First-principles data

BCl<sub>2</sub>* → BCl* + Cl* on Mo(111) | optB88-vdW//rev-vdW-DF2 (remark: the same calculation in rev-vdW-DF2 missed its lab check) | E<sub>TS</sub> − E<sub>IS</sub>, with the adsorbed reactant as initial state: 0.09 eV
reaction Pt(MeCp)(CH3)3* → Pt(MeCp)(CH3)2* + CH3* on Si-terminated PtSi(011) (axes b < a < c) precovered with 3.8 N(CH3)2 per nm², A = 1.58 nm² | optB88-vdW//rev-vdW-DF2 (remark: the same calculation in rev-vdW-DF2 missed its lab check on clean surfaces' barriers) | E<sub>TS</sub> − E<sub>IS</sub>, with the adsorbed reactant as initial state: 0.59 eV | transition-state energy relative to the gas-phase reactant: -0.12 eV